Simulation summary

In2GaN3 (space group P3m1), Sn substituting for Ga (site 1 of 2), 1 in 6 by PET-OMat-S (machine-learned potential) -> energy of substitution 1.11 eV